| Compound | Space group | System | Theory | Remark | Result |
|---|---|---|---|---|---|
| Fe0.233Nb0.767B | Cmcm, orthorhombic | random mixed crystal | r2SCAN | - | mean atomic volume 10.9 Å³ per atom |
| B27 TiSi | - | dilute B atom occupying a Si lattice site (B_Si) | r2SCAN | with a chemical potential of -0.59 eV for the replaced atom | solution energy referenced to the solute's elemental chemical potential -0.05 eV |
| Ni20Ga3B6 | Fm-3m, cubic | dilute V impurity | r2SCAN | it replaces Ga; with a chemical potential of -1.01 eV for the replaced atom | solution energy referenced to the solute's elemental chemical potential -1.35 eV |
| CaAl4O7 | C2/c | (100) surface, ending in half a plane of CaO over AlO2 | r2SCAN | - | specific surface energy 1.29 J m-2 |
| Cu0.125Ag0.875GaSe2 | I-42d | random alloy | r2SCAN | - | avg. NN spacing (Cu–Se) 2.46 Å; avg. NN spacing (Ag–Se) 2.64 Å |
| Ba3SiO5 | I4/mcm | interstitial Ba | HSE06 | further charges may be stable | E(2+/0) - E_VBM 4.01 eV; E_CBM - E(2+/0) 1.01 eV |
| Ni3Pt5(100) surface | P4/mmm, tetragonal | top layer Ni2Pt2, then NiPt3 | r2SCAN | - | electron work function 4.69 eV |
| ordered ZnSe0.25S0.75 | P-43m, cubic | migration of the S interstitial, path: the easiest | r2SCAN on a learned potential's paths | - | activation energy for migration 0.56 eV |
| La3TiBi5(10-11) surface | P63/mcm, hexagonal | top layer LaBi, then Bi | r2SCAN+rVV10 | - | electron work function 3.73 eV |
| orthorhombic CuSe2(100) surface | - | top layer Se, then Cu | r2SCAN | - | surface relaxation Δz of the outer Se atoms (relative to the slab center, outward positive) -0.01 Å |
| YAl7N8 | Cm, monoclinic | Y vacancy diffusion, ion charge: 3, path: the easiest | r2SCAN on a learned potential's paths | - | Em (hops between the migrating species' own sites only) 4.25 eV |
| ordered ZnSn0.5Si0.5As2(110) surface | I-4, tetragonal | top layer As, then ZnSi, from the bulk band edges | HSE06 | - | ionization potential 5.46 eV |